Calculated properties

At the scalar-relativistic r2SCAN level, an isolated pair of neutral Nb and Tl atoms (lowest electronic state found, the interaction energy over the bare nuclei's repulsion) (remark: not checked against measurements) shows a screening function at an interatomic distance of 0.8 Å of 0.0123, a screening function at an interatomic distance of 0.9 Å of 0.00843 and a screening function at an interatomic distance of 1 Å of 0.00589. According to scalar-relativistic r2SCAN, a two-atom system of uncharged Cu and Pd in free space (lowest state found, φ defined by V(r) = (Z_1Z_2e²/4πε_0r)φ(r)) (remark: not checked against measurements) has a screening function at an interatomic distance of 0.3 Å of 0.131, a screening function at an interatomic distance of 0.35 Å of 0.103, a screening function at an interatomic distance of 0.4 Å of 0.0816, a screening function at an interatomic distance of 0.45 Å of 0.0660, a screening function at an interatomic distance of 0.5 Å of 0.0534 and a screening function at an interatomic distance of 0.6 Å of 0.0333. According to scalar-relativistic r2SCAN, a two-atom system of uncharged Ar and Te in free space (lowest state found, φ defined by V(r) = (Z_1Z_2e²/4πε_0r)φ(r)) (remark: not checked against measurements) has a screening function at an interatomic distance of 1.2 Å of 0.00716, a screening function at an interatomic distance of 1.3 Å of 0.00529, a screening function at an interatomic distance of 1.4 Å of 0.00385, a screening function at an interatomic distance of 1.5 Å of 0.00279, a screening function at an interatomic distance of 1.6 Å of 0.00201 and a screening function at an interatomic distance of 1.8 Å of 0.00105. At the scalar-relativistic r2SCAN level, an isolated pair of neutral O and Kr atoms (lowest electronic state found, the interaction energy over the bare nuclei's repulsion) (remark: not checked against measurements) shows a screening function at an interatomic distance of 2.8 Å of -6.29e-06.